optB88-vdW//rev-vdW-DF2 gives the reaction Al(C2H5)2* + RuCl4* → Al(C2H5)2Cl* + RuCl3* on Al/Ru-terminated RuAl(110) (remark: this method puts whole depositions too far uphill) a reaction energy (each species adsorbed separately) of 0.21 eV.
optB88-vdW//rev-vdW-DF2 gives the reaction Al(N(CH3)2)* → Al* + N(CH3)2* on Al/Rh-terminated RhAl(110) precovered with 5.9 P per nm² (1.01 nm² cell) (remark: this method puts whole depositions too far uphill; the surface itself rearranges) a reaction energy (each species adsorbed separately) of 1.04 eV.
r2SCAN+rVV10//rev-vdW-DF2 predicts that CH3NH2(ads) → CH3(ads) + NH2(ads) on NiAl(100) with Al termination (remark: not checked against measurements) has a reaction energy (each species adsorbed separately) of -1.71 eV.
optB88-vdW//rev-vdW-DF2 gives SiH4* → SiH3* + H* on acac-precovered Ir(211) (1.6 acac/nm²) (1.82 nm² cell, acac: acetylacetonate) (remark: not checked against measurements; the layer rearranges into a lower form than its reference; it may split as it lands; a bond is so stretched that an adsorbate may be little more than its pieces; the layer rearranges into a higher form than its reference, and a lower one may exist; an adsorbed state may be short-lived; the layer has a lower arrangement that the search missed; the search may have missed a lower arrangement of the layer) a reaction energy (each species adsorbed separately) of -2.42 eV.
RPBE//r2SCAN+rVV10 predicts that the reaction In (adatom) + Si (top layer) → In (top layer) + Si (adatom) (an adatom's exchange into the top layer) on adsorbate-free Si(001)-(2×1) strained biaxially by +3.0% in the surface plane (2.51 nm² cell) (remark: not checked against measurements; a bare dimer is flat rather than buckled in some state; its electronic state is in doubt; on this stretched face a flat dimer may be lower) has a reaction energy of 0.96 eV and a reaction energy (to the product, at the best site found) of 0.82 eV.
RPBE//rev-vdW-DF2 predicts that the reaction Mo((CH3)3CN)2(NH2)* → Mo((CH3)3CN)(NH2)* + (CH3)3CN* on Mo/N-terminated β-Mo2N(001) (remark: this method puts whole depositions too far uphill; the program warned about an electronic state) has a reaction energy (each species adsorbed separately) of -0.06 eV.
RPBE//rev-vdW-DF2 gives the reaction CH2CHCH* → CHCHCH* + H* on Al/Cu-terminated η2-CuAl(001) (axes b < c < a) (remark: not checked against measurements) a reaction energy (each species adsorbed separately) of 0.42 eV.
optB88-vdW//rev-vdW-DF2 gives dmap release from adsorbed Al(dmap)Cl2, Al(dmap)Cl2* → AlCl2* + dmap*, on Al-terminated Ni2Al3(10-11) (dmap: 1-dimethylamino-2-propoxide) (remark: this method puts whole depositions too far uphill) a reaction energy (each species adsorbed separately) of 0.08 eV.
RPBE//r2SCAN+rVV10 gives the etch step (*O)3SiF + HF(g) + NH3(g) → (*O)2SiF2 + *OH + NH3(g) (HF breaking the Si-O back bond, with NH3 as the proton's relay) on α-quartz SiO2(10-10) at 7.6 vicinal silanol groups/nm² (1.31 nm² cell) (remark: not checked against measurements; the reference surface relaxed to a lower form) a reaction energy (from the separated reactants to the separated products) of 0.77 eV, a reaction energy (from the separated reactants to the separated products, at the best site found) of -0.09 eV and a reaction energy (from the separated reactants to the adsorbed products, before desorption) of 0.75 eV.
RPBE//rev-vdW-DF2 gives the reaction ZrHI3* → ZrI3* + H* on Al-terminated D023-ZrAl3(110) (remark: this method puts whole depositions too far uphill) a reaction energy (each species adsorbed separately) of 0.37 eV.
rev-vdW-DF2 predicts that the reaction H2O* + O* → 2 OH* on Hf/N-terminated HfN(100) (remark: not checked against measurements) has a reaction energy (each species adsorbed separately) of -1.52 eV.
RPBE//rev-vdW-DF2 predicts that CH2C(ads) → CHC(ads) + H(ads) on Al/Cu-terminated θ-CuAl2(101) (remark: not checked against measurements; the surface itself rearranges) has a reaction energy (each species adsorbed separately) of 0.59 eV.
rev-vdW-DF2 gives cleavage of fluorine from surface-bound SiFI2, with SiI2 and F both staying adsorbed, on Mo5Si3(110) terminated by silicon (remark: not checked against measurements) a reaction energy (each species adsorbed separately) of 0.03 eV.
optB88-vdW//rev-vdW-DF2 predicts that the reaction SiCl3I* → SiCl3* + I* on Mo/Si-terminated tetragonal MoSi2(110) (remark: not checked against measurements) has a reaction energy (each species adsorbed separately) of -0.44 eV.
rev-vdW-DF2//r2SCAN+rVV10 gives the reaction Zn(C2H5)2(g) → ZnC2H5* + C2H5* (dissociative adsorption; ZnC2H5 goes to the N rest atom and C2H5 to the Ga adatom) at an adatom and the nearest rest atom (bare Ga and bare N) on clean GaN(000-1)-(2×2) with Ga adatoms (1.05 nm² cell) (remark: not checked against measurements) a reaction energy (from the separated reactants to the product) of -3.34 eV.
HSE06-D3(BJ)//r2SCAN+rVV10 predicts that the reaction H(g) + H* → H2(g) (abstraction by a radical) at a surface Si atom at a step's edge on H-passivated Si(001)-(2×1) with nonrebonded SB step edges (4.73 nm² cell) (remark: not checked against measurements) has a reaction energy (from the separated reactants to the separated products) of -1.11 eV.